First-principles data

## reaction Si(CH3)2(OC(CF3)(CHC(CF3)(O)))* → hfac* + Si(CH3)2* on Ru(0001), hfac: hexafluoroacetylacetonate
r2SCAN+rVV10//rev-vdW-DF2 results
remark: not checked against measurements
ΔE of reaction with adsorbates at infinite separation: 0.03 eV